Q: What does r²SCAN on r²SCAN+rVV10 geometries give for a surface N atom (bonded to H and Si, and to Hf of the adsorbate; 0.8 Å below the adsorbate-free surface's top heavy atom) beside the adsorbed product of the step N-H* + Hf(NMe2)4 → N-Hf(NMe2)3* + HNMe2 on a-Si₃N₄ with 4.3 NH₂/nm² and 4.3 NH/nm² (adsorbed at an areal density of 0.86/nm²) (remark: one small patch, and a learned potential made the glass; the surface is metastable, as it has a lower form; the product may have lower forms)?
A: The initial-state Bader charge of N (no core hole) is -1.77 e and the Bader atomic charge q(N) in the core-hole final state, hole charge counted is -1.47 e.

Q: What does r²SCAN on r²SCAN+rVV10 geometries give for an N atom (in C2H7N, which has no bond to the surface; bonded to H and 2 C) of reacted Sn(NMe2)4 (split into C6H18N3Sn (on Ru) and C2H7N (with H from the slab, with no bond to the surface)) on Ru(0001), with a full layer of H in fcc hollows (coverage 0.99 per nm²) (remark: other products may be lower; a charge-transfer final state, so the main line may lie higher)?
A: The Bader atomic charge q(N) in the core-hole final state, hole charge counted is -1.21 e and the adsorbate Bader electron gain in the core-hole state (overstates charge transfer) is 0.56.

Q: What does r²SCAN on r²SCAN+rVV10 geometries give for an N atom (bonded to N, and to Hf of the surface) of intact adsorbed N2O on amorphous HfO₂ with 6.7 OH groups/nm² (adsorbed at an areal density of 0.84/nm²) (remark: one small patch, and a learned potential made the glass)?
A: The initial-state Bader charge of N (no core hole) is 0.33 e.

Task: estimate the r²SCAN on r²SCAN+rVV10 geometries result for an N atom (in a molecule with no bond to the surface; bonded to C and N) of intact adsorbed 1,2,4-triazole on a-SiO₂ with CH₃ bonded to surface Si at 4.1 groups/nm² (adsorbed at an areal density of 0.69/nm²) (remark: one small patch, and a learned potential made the glass).
Answer: initial-state Bader charge of N (no core hole) -0.72 e, Bader atomic charge q(N) in the core-hole final state, hole charge counted -0.73 e and adsorbate Bader electron gain in the core-hole state (overstates charge transfer) 0.10

Task: estimate the r²SCAN on r²SCAN+rVV10 geometries result for an N atom (in C6H18HfN3; bonded to 2 C and Hf; one of 3 alike) of the adsorbed product of the step O-H* + Hf(NMe2)4 → O-Hf(NMe2)3* + HNMe2 on TiN(111), with a full layer of O in the places of the next N, and H on one O in three (coverage 1.08 per nm²) (remark: an idealized termination; the product may have lower forms; the hole is probably overscreened in this small cell).
Answer: Bader atomic charge q(N) in the core-hole final state, hole charge counted -1.19 e and adsorbate Bader electron gain in the core-hole state (overstates charge transfer) 0.34

Task: estimate the r²SCAN on r²SCAN+rVV10 geometries result for an N atom (in C6H18N3Si; bonded to 2 C and Si) of reacted SiH(NMe2)3 (split into C6H18N3Si (on Al and Ni) and H (on Ni)) on NiAl(110) (clean surface) (adsorbed at an areal density of 1.08/nm²) (remark: other products may be lower; the hole is probably overscreened in this small cell).
Answer: Bader atomic charge q(N) in the core-hole final state, hole charge counted -1.32 e and adsorbate Bader electron gain in the core-hole state (overstates charge transfer) 0.63

Task: estimate the r²SCAN on r²SCAN+rVV10 geometries result for an N atom (in C3CoNO4; bonded to O and Co, and to Si of the surface) of reacted Co(CO)3(NO) (inserted into a surface Si-Si bond) on (2×1)-reconstructed Si(100) surface with each dimer atom capped by one H (adsorbed at an areal density of 0.85/nm²) (remark: other products may be lower).
Answer: initial-state Bader charge of N (no core hole) -0.87 e

Task: estimate the r²SCAN on r²SCAN+rVV10 geometries result for an N atom (bonded to 2 C and Hf) of intact adsorbed Hf(NEtMe)4 on adsorbate-free CoSi₂(111) cut to expose an intact Si-Co-Si sandwich layer (adsorbed at an areal density of 0.91/nm²) (remark: the hole is probably overscreened in this small cell).
Answer: Bader atomic charge q(N) in the core-hole final state, hole charge counted -1.18 e and adsorbate Bader electron gain in the core-hole state (overstates charge transfer) 0.67

Q: What does r²SCAN on r²SCAN+rVV10 geometries give for an N atom (bonded to 2 C and Hf, and to Ti of the surface; one of 2 alike) of intact adsorbed HfCp(NMe2)3 on bare (001) surface of C54-TiSi₂ (adsorbed at an areal density of 0.64/nm²) (remark: the thin slab distorts; the surface is metastable, as it has a lower form; partly dissociated, with a bond stretched by over 18%)?
A: The initial-state Bader charge of N (no core hole) is -1.30 e, the Bader atomic charge q(N) in the core-hole final state, hole charge counted is -1.21 e and the adsorbate Bader electron gain in the core-hole state (overstates charge transfer) is 0.56.

Task: estimate the r2SCAN result for the nitrogen self-interstitial in w-AlN (in the q = -3 charge state).
Answer: Bader charge on a single N atom at 0.0 Å from the defect centre -2.38 e, Bader charge on a single Al atom at 1.8 Å from the defect centre 2.38 e, 4-atom average of the Al net atomic charge (Bader) at 2.0 Å from the defect center 2.42 e, Bader charge on a single N atom at 2.4 Å from the defect centre -2.36 e, 4-atom average of the N net atomic charge (Bader) at 2.5 Å from the defect center -2.38 e and Bader charge on a single Al atom at 2.7 Å from the defect centre 2.40 e

Task: estimate the r²SCAN on r²SCAN+rVV10 geometries result for an N atom (bonded to 2 C and Si) of intact adsorbed SiH(NMe2)3 on clean (0001)-oriented α-Al₂O₃ surface (adsorbed at an areal density of 0.73/nm²).
Answer: initial-state Bader charge of N (no core hole) -1.59 e, Bader atomic charge q(N) in the core-hole final state, hole charge counted -1.34 e and adsorbate Bader electron gain in the core-hole state (overstates charge transfer) 0.10

Q: What does r2SCAN give for carbon replacing boron adjacent to oxygen replacing nitrogen in BN (F-43m, #216) (charge 0, atom: N with 1 C at 1.46 Å and 3 B at 1.54 to 1.58 Å, 1.5 Å from the defect)?
A: The ground-state partial charge on nitrogen from Bader analysis is -1.92 e and the shift in the QTAIM atomic charge of N from its value in the defect-free crystal is 0.27 e.

Task: estimate the r²SCAN on r²SCAN+rVV10 geometries result for a surface N atom (bonded to H and 3 Ga; donating an H bond to N; 1.8 Å below the surface's top heavy atom; one of 6 alike) of (10-10) surface of GaN with one NH₂ group bound to each outermost gallium atom and one hydrogen atom to each outermost nitrogen atom.
Answer: initial-state Bader charge of N (no core hole) -1.51 e and Bader atomic charge q(N) in the core-hole final state, hole charge counted -1.32 e

Q: What does r²SCAN on r²SCAN+rVV10 geometries give for an N atom (in F2N; bonded to 2 F, and to Ge of the surface) of reacted NF3 (split into F2N (on Ge) and F (on Si)) on Si0.5Ge0.5(100)-(2×1), with one H on each dimer atom (coverage 0.82 per nm²) (remark: one random arrangement of the alloy; other products may be lower; less sure, as electrons probably drifted into a level that the hole pulls down)?
A: The Bader atomic charge q(N) in the core-hole final state, hole charge counted is 0.08 e and the adsorbate Bader electron gain in the core-hole state (overstates charge transfer) is 0.53.

Q: What does r2SCAN give for interstitial N in bixbyite In2O3 (Ia-3) (charge +3, atom: N with 2 O at 1.28 Å, part of the defect)?
A: The ground-state partial charge on nitrogen from Bader analysis is 0.53 e.

Task: estimate the r²SCAN on r²SCAN+rVV10 geometries result for an N atom (bonded to 2 H and C) of gaseous isopropylamine (iPrNH2) (isolated gas-phase molecule).
Answer: initial-state Bader charge of N (no core hole) -1.17 e and Bader atomic charge q(N) in the core-hole final state, hole charge counted -1.17 e

Task: estimate the r2SCAN result for an extra N atom in amorphous Ti42Si8N50 (in one cell, at the most stable site, with nearby atoms Si 1.72, Ti 2.09, Ti 2.12, Ti 2.27, Ti 2.60 Å away) (remark: a learned potential made the glass).
Answer: q_Bader(N) -1.93 e, estimated partial volume per N atom 2.9 Å3 and Δr_max over all host atoms (found for Ti) 1.43 Å

Task: estimate the r²SCAN on r²SCAN+rVV10 geometries result for an N atom (bonded to H and 2 C) of gaseous pyrrole (isolated molecule).
Answer: initial-state Bader charge of N (no core hole) -1.34 e and Bader atomic charge q(N) in the core-hole final state, hole charge counted -1.22 e

Task: estimate the r²SCAN on r²SCAN+rVV10 geometries result for an N atom (bonded to 2 C and Hf; one of 2 alike) of intact adsorbed Hf(NMe2)4 on adsorbate-free Ir (111) facet (adsorbed at an areal density of 0.98/nm²).
Answer: initial-state Bader charge of N (no core hole) -1.27 e, Bader atomic charge q(N) in the core-hole final state, hole charge counted -1.18 e and adsorbate Bader electron gain in the core-hole state (overstates charge transfer) 0.60

Q: What does r²SCAN on r²SCAN+rVV10 geometries give for an N atom (bonded to 2 C and In, and to In of the surface) of intact adsorbed In(NMe2)3 on bare non-crystalline InGaZnO₄ (adsorbed at an areal density of 0.86/nm²) (remark: one small patch, and a learned potential made the glass)?
A: The initial-state Bader charge of N (no core hole) is -1.20 e, the Bader atomic charge q(N) in the core-hole final state, hole charge counted is -1.18 e and the adsorbate Bader electron gain in the core-hole state (overstates charge transfer) is 0.28.

Task: estimate the r²SCAN on r²SCAN+rVV10 geometries result for an N atom (bonded to 2 C, and to Mo of the surface) of intact adsorbed pyridine on bare Mo(110) (coverage 0.89 per nm²).
Answer: initial-state Bader charge of N (no core hole) -1.25 e, Bader atomic charge q(N) in the core-hole final state, hole charge counted -1.22 e and adsorbate Bader electron gain in the core-hole state (overstates charge transfer) 0.85

Q: What does r2SCAN give for zinc replacing silicon in sinoite (Si₂N₂O) (charge -2, atom: N with 2 Si at 1.65 Å and 1 Zn at 1.95 Å, 2.0 Å from the defect)?
A: The ground-state partial charge on nitrogen from Bader analysis is -2.20 e and the shift in the QTAIM atomic charge of N from its value in the defect-free crystal is 0.13 e.

Task: estimate the r²SCAN on r²SCAN+rVV10 geometries result for an N atom (in C6H18HfN3; bonded to 2 C and Hf; one of 3 alike) of the adsorbed product of the step O-H* + Hf(NMe2)4 → O-Hf(NMe2)3* + HNMe2 on germanium (100) surface (2×1) whose dimers each carry one hydrogen atom and one OH group, with all the groups on the same side of the row (adsorbed at an areal density of 0.78/nm²) (remark: the product may have lower forms).
Answer: initial-state Bader charge of N (no core hole) -1.30 e, Bader atomic charge q(N) in the core-hole final state, hole charge counted -1.20 e, adsorbate Bader electron gain in the core-hole state (overstates charge transfer) 0.14 and initial-state ΔBE(N 1s) range across like atoms (max − min) 0.18 eV